crystal & space group & method & Eg^HSE06 [eV] \\
\hline
monoclinic OsAs₂Se & P2₁/c, No. 14 & HSE06 & 0.38 \\